Ba$_{2}$HfZrO$_{6}$ (Fm$\bar{3}$m, #225), (001) in-plane biaxial strain of -2%; HSE06; cell volume per atom: 14.1 Å3/atom
nickel(II) telluride (R$\bar{3}$m, #166), uniaxially strained by +2% along [1$\bar{1}$00]; rVV10; theoretical E$_{g}$: 0.00 eV
Ga$_{2}$In$_{2}$AlN$_{5}$ (R$\bar{3}$m, #166), with the lattice vectors of Sc$_{2}$In$_{2}$AlN$_{5}$; MACE-MPA-0 (machine-learned potential); minimum optical phonon frequency ω$_{min}$ at the Γ point (imaginary modes negative): -151.1 cm^-1
Cd$_{2}$ScGe (P4/mmm, #123); MS0 (remark: doubtful); mean Fermi velocity ⟨v$_{F}$⟩: 7.605 10⁵ m/s
orthorhombic zinc silicon nitride, (001) in-plane biaxial strain of -1%; PBEsol; cell volume per atom: 10.1 Å3/atom
EuMg$_{2}$Ag (Cmcm, #63); r²SCAN; mean density of states in a window of roughly ±0.4 eV centred on E$_{F}$: 1.675 states/eV per atom; spin polarization near E$_{F}$: 70.15 %; Voigt–Reuss–Hill shear modulus: 20.88 GPa; Young's modulus (Voigt–Reuss–Hill average): 52.94 GPa; highest phonon frequency at q = 0 for the cell used in the calculation: 223.1 cm^-1; largest single-site spin moment (m$_{max}$): 6.936 μB
Li$_{4}$SrN$_{2}$ (I4$_{1}$/amd, #141); vdW-DF2; ΔH$_{f}$: -0.69 eV/atom
CsNO3 (Pmmn); DSH; theoretical E$_{g}$: 8.75 eV
hexagonal-diamond germanium (P6$_{3}$/mmc, #194), (0001) in-plane biaxial strain of +1.6%; r²SCAN; (0001) out-of-plane strain: -0.423 %
CaPbWO$_{6}$ (P312, #149); PET-MAD-S 1.6 (machine-learned potential); minimum optical phonon frequency ω$_{min}$ at the Γ point (imaginary modes negative): -25.64 cm^-1
HgGa$_{7}$ (Fm$\bar{3}$m, #225); PBEsol; mean density of states in a window of roughly ±0.2 eV centred on E$_{F}$: 0.394 states/eV per atom
CuAuF4 (C2/m); HSE06+D3(BJ); net magnetization: 0.00 μ_B/atom
Mn2FeSi (F-43m); rMGGAC (remark: not the ground state; doubtful); theoretical E$_{g}$: 0.00 eV
SrGeNb2O8 (C2/m), -3% biaxial strain in the (001) plane; N12; elastic strain energy: 12.15 meV/atom; direction-averaged in-plane stress σ$_{ip}$ (positive for tension): -3.771 GPa
MgAuCuGa (F$\bar{4}$3m, #216); HSE12s (remark: without LO-TO splitting); top zone-centre optical mode: 252 cm^-1
Heusler MnCo$_{2}$Sb (Fm$\bar{3}$m, #225); optB86b-vdW; net magnetization: 1.50 μ_B/atom
In$_{5}$As$_{2}$Sb$_{3}$ (R3m, #160); BEEF-vdW; ΔH$_{f}$: -0.13 eV/atom
Ti4CoP (I422); PBEsol; ΔH$_{f}$: -0.71 eV/atom
silicon tetrafluoride (I$\bar{4}$3m, #217); RS-DDH; theoretical E$_{g}$: 14.65 eV
La$_{2}$Cu (I4/mcm, #140); LDA (remark: doubtful: it relaxed to a cell whose proportions differ from the given one's by over 8%); mean density of states in a window of roughly ±0.2 eV centred on E$_{F}$: 1.210 states/eV per atom
AuGaSe$_{2}$ (R$\bar{3}$m, #166), with the lattice vectors of AuAlSe$_{2}$; LDA; mean density of states in a window of roughly ±0.2 eV centred on E$_{F}$: 0.072 states/eV per atom
HfTa3CN3 (Pm-3m); PBEsol; mass density: 14.90 g/cm^3; mean nearest-neighbour (NN) spacing: 2.210 Å; unit-cell edge length a: 4.421 Å; Ta-site bond length averaged over the 6 nearest neighbours: 2.210 Å
Ni$_{4}$AgSb (C2/m, #12); optB86b-vdW; mean density of states in a window of roughly ±0.2 eV centred on E$_{F}$: 0.857 states/eV per atom
FeAl$_{2}$ (Fddd, #70); SevenNet-0 (machine-learned potential); ΔH$_{f}$: -0.32 eV/atom [measured: FeAl2 (P-1): formation enthalpy -81.46 kJ/mol (298 K)]